Simulation summary

compound, system, theory, remark, result
monoclinic HfO2(010) between TiN(001) electrodes with 3.7 more O per nm², "Ti atom (bonded to 1 O at 1.92 Å, 4 N at 1.94 to 2.13 Å and 1 F at 2.33 Å; bonded to the added F; in the electrode's outer plane) at F on N's site (in the electrode's outer plane) in a stack", PBEsol ΔSCF on r2SCAN geometries, atoms' shifts narrowly missed their lab check; one small model of the interface, Ti 2p core-level shift (CLS) referenced to the same atom in the defect-free cell -0.18 eV; initial-state component of the Ti 2p CLS vs. the same atom in the defect-free cell -0.21 eV; final-state term of ΔEB(Ti 2p) relative to the same atom in the defect-free model 0.03 eV
vacuum-separated ZrO2 (001) slab containing 8 cation planes and constructed from the non-centrosymmetric orthorhombic structure (space group Pca2_1), "polar along c, each face carrying 2 H2O per 27 Å² cell, with 1 H⁺ fewer on the positive face and 1 more on the negative face", r2SCAN+rVV10, not checked against measurements, "γ_surf (mean of both faces, relative to the crystal and free H2O at 0 K) -0.19 J m⁻²; energy with respect to the bulk monoclinic (P21/c) phase and isolated H2O at 0 K -5.5 meV per cation; energy of the parent bulk crystal relative to the bulk monoclinic (P21/c) phase 34.8 meV per cation"